{"compound": "K2Na4Ge2O7", "space_group": "No. 4", "method": "DFT (r2SCAN)", "O 2p orbital occupancy per atom": 5.2, "centroid of the occupied O 2p PDOS (E_VBM = 0) [eV]": -1.28}